First-principles data

- CCCHCH(O)CHCH ring adsorbed on Ru(10-15): r2SCAN+rVV10//rev-vdW-DF2 (remark: the same calculation in rev-vdW-DF2 missed its lab check) formation energy relative to H2O(g), CH4(g) and H2(g) 6.26 eV
- SiH3SiH2 adsorbed on Br-precovered Mo(110) with 6.2 Br atoms per nm², 1.12 nm² surface supercell: r2SCAN+rVV10//rev-vdW-DF2 (remark: the same calculation in rev-vdW-DF2 missed its lab check on clean surfaces; an adsorbed state may be short-lived) formation energy with SiH4(g) and H2(g) as reference states -1.50 eV, ΔΔE_ads vs. clean surface (positive = weaker binding) 0.97 eV